First-principles data

When AsO24P6Ta3 (R3, rhombohedral) is calculated with r²SCAN, the n (E ⊥ c) is 1.810 and the refractive index for light polarized along the c axis is 1.783.

We ran r²SCAN on Ca2CdP2 (Cmc21) (remark: signs depend on the cell's orientation) and found that its electronic contribution to the Pockels coefficient r33 is 0.81 pm/V, its electronic contribution to the Pockels coefficient r23 is 0.51 pm/V, its electronic contribution to the Pockels coefficient r51 is -0.40 pm/V, its electronic contribution to the Pockels coefficient r13 is -0.39 pm/V and its electronic contribution to the Pockels coefficient r42 is 0.53 pm/V.

When CaO6PtTe (P312, trigonal) is calculated with r²SCAN, the gravimetric heat capacity at constant volume (298 K) is 0.356 J/g·K.

We ran r²SCAN+rVV10 on As2Ba2Mg (Cmc21, orthorhombic) (300 K) and found that its lattice thermal conductivity is 2.1 W m⁻¹ K⁻¹, its lattice thermal conductivity κ_pure of isotopically pure material is 2.1 W m⁻¹ K⁻¹, its lattice thermal conductivity κL for 100 nm grains is 1.4 W m⁻¹ K⁻¹, its thermal diffusivity α (lattice only) is 1.7 mm²/s, its volumetric heat capacity at constant volume is 1.24 MJ/(m³ K) and its specific-heat-weighted anharmonic phonon linewidth in percent of frequency is 1.7.

We ran r²SCAN+SOC on Cu2LaO2Se2Y (P4mm, tetragonal) and found that its 900 K conductivity-to-relaxation-time ratio (undoped) is 0.00018 ×10¹⁸ per Ω m s.

We ran r²SCAN+U on C6Ca3FeMg2O18 (P-1, triclinic) and found that its vibrational free energy at 50 K is 105 meV per atom, its vibrational free energy at 100 K is 104 meV per atom, its vibrational free energy at 200 K is 96 meV per atom, its vibrational free energy at 298 K is 83 meV per atom, its vibrational free energy at 600 K is 11 meV per atom and its vibrational free energy at 1000 K is -132 meV per atom.

We ran r²SCAN+U on CaMg14NiO16 (Pmmm, orthorhombic) and found that its vibrational free energy at 50 K is 71 meV per atom, its vibrational free energy at 100 K is 71 meV per atom, its vibrational free energy at 200 K is 66 meV per atom, its vibrational free energy at 298 K is 54 meV per atom, its vibrational free energy at 600 K is -16 meV per atom and its vibrational free energy at 1000 K is -166 meV per atom.

When electrons in FO3Tc (P21/c, monoclinic) is calculated with r²SCAN+SOC, the Seebeck coefficient at 600 K and a carrier concentration of 1e+18 cm⁻³ is -785 μV/K, the Seebeck coefficient at 600 K and a carrier concentration of 1e+19 cm⁻³ is -587 μV/K, the Seebeck coefficient at 600 K and a carrier concentration of 1e+20 cm⁻³ is -389 μV/K and the Seebeck coefficient at 600 K and a carrier concentration of 1e+21 cm⁻³ is -195 μV/K.

We ran r²SCAN on CCr3 (Pnma, orthorhombic) and found that its r.m.s. amplitude of vibration of chromium parallel to the a axis at 298 K is 0.055 Å, its root-mean-square displacement of chromium atoms along b at 298 K is 0.057 Å, its rms displacement of Cr along c at 298 K is 0.061 Å, its r.m.s. amplitude of vibration of carbon parallel to the a axis at 298 K is 0.060 Å, its root-mean-square displacement of carbon atoms along b at 298 K is 0.069 Å and its rms displacement of C along c at 298 K is 0.074 Å.

We ran PBEsol+SOC on ZrSiTe (P4/nmm) and found that its Tc (μ* = 0.10) is 0.00 K and its Tc (μ* = 0.16) is 0.00 K.

We ran HSE06+SOC on electrons in C6CoN6Rb3 (P21/c, monoclinic) (remark: The electrons are so heavy that they may hop rather than move in bands, which the calculation assumes) and found that its maximum power factor divided by relaxation time at room temperature is 2.5 ×10¹⁰ W/(m K² s), its maximum power factor divided by relaxation time at 600 K is 1.9 ×10¹⁰ W/(m K² s) and its maximum power factor divided by relaxation time at 900 K is 2.2 ×10¹⁰ W/(m K² s).

We ran HSE on RbGdSe2 (R-3m) and found that its optical permittivity ε_opt is 4.88, its index of refraction is 2.21, its optical anisotropy Δn is 0.254, its sub-bandgap reflectance is 0.142 and its high-frequency polarizability α∞ is 16.6 Å³ per formula unit.

We ran r²SCAN on Cu4ZrS4 (I-42m) and found that its position of the strongest Raman peak is 417 1/cm, its strongest Raman peak area as % of total spectral area is 37, its scattering efficiency of the strongest Raman line is 4000 ×10⁻⁹ per cm per sr, its Raman efficiency (total) is 11000 ×10⁻⁹ per cm per sr and its mean optical dielectric constant is 8.10.

We ran r²SCAN on FeLaSi (P4/nmm, tetragonal) and found that its rms displacement of La along c at 298 K is 0.097 Å, its La RMS displacement ⊥ c at 298 K is 0.090 Å, its rms displacement of Fe along c at 298 K is 0.097 Å, its Fe RMS displacement ⊥ c at 298 K is 0.101 Å, its rms displacement of Si along c at 298 K is 0.114 Å and its Si RMS displacement ⊥ c at 298 K is 0.085 Å.

We ran HSE06+SOC on electrons in In2MgTe4 (I-4, tetragonal) and found that its Seebeck coefficient at 600 K and a carrier concentration of 1e+18 cm⁻³ is -436 μV/K, its Seebeck coefficient at 600 K and a carrier concentration of 1e+19 cm⁻³ is -262 μV/K, its Seebeck coefficient at 600 K and a carrier concentration of 1e+20 cm⁻³ is -166 μV/K and its Seebeck coefficient at 600 K and a carrier concentration of 1e+21 cm⁻³ is -88 μV/K.

When ZrPtSn (F-43m) is calculated with r²SCAN, the averaged LO-phonon energy ELO is 25 meV.